DFT results

According to LDA, HgCdS₂ [P4̄m2] has a lattice parameter along the a axis of 4.103 angstrom, a c-axis length of 5.775 angstrom, a crystal density of 6.441 g/cm³ and a mean nearest-neighbor separation of 2.503 angstrom.